- Fe2Al3Ga (space group C2), -1% biaxial strain in the (001) plane: r²SCAN d_max from Ga to its first coordination shell 2.641 Å, strain perpendicular to the (001) plane 0.473 %